According to rVV10, GeIrTi in P-6m2 (+0.75% uniaxial deformation along [0001]) has a density of states within about 0.2 eV of the Fermi level of 0.706 states/eV per atom and a mean Fermi velocity of 4.002 10⁵ m/s.